DFT results

Crystal & System & Functional & Remark & Hf 4f7/2 binding energy (referenced to the vacuum level of the adsorbate-free surface, calibrated to one measured line) [eV] \\
\hline
clean m-HfO$_2$(001) & surface Hf atom (bonded to 6 O, and to C of the adsorbate; 0.8 Å below the adsorbate-free surface's top heavy atom) beside reacted AlEt3 (split into C4H10Al (on Hf and O) and C2H5 (on Hf)), areal coverage of 0.95 per square nanometer & HSE06 ΔSCF on r²SCAN+rVV10 geometries & its lab check passed, but had no case like this; the surface is metastable, as it has a lower form; its calibration, in a metal, may not carry over; other products may be lower; less sure for a transition metal in a compound & 22.14 \\